crystal  case  method  remark  log10 of the rate of crossing the barrier in s⁻¹ (from the gas at 1 Torr, per free site, 100 °C)  log10 of the rate of crossing the barrier in s⁻¹ (from the gas at 1 Torr, per free site, 200 °C)  log10 of the rate of crossing the barrier in s⁻¹ (from the gas at 1 Torr, per free site, 300 °C)  log10 of the rate of crossing the barrier in s⁻¹ (from the gas at 1 Torr, per free site, 400 °C)  log10 of the rate constant of crossing the barrier in s⁻¹ (from the adsorbed state, 100 °C)  log10 of the rate constant of crossing the barrier in s⁻¹ (from the adsorbed state, 200 °C)
Si(100)-(2×1), with one H on each dimer atom  reaction Si-H* + MoCl5 → Si-MoCl4* + HCl (ligand exchange on a hydrogen-ended surface), 1.18 nm² cell  transition-state theory on rev-vdW-DF2//r²SCAN+rVV10  not checked against measurements  -0.3  -0.2  -0.1  0.0  3.6  5.5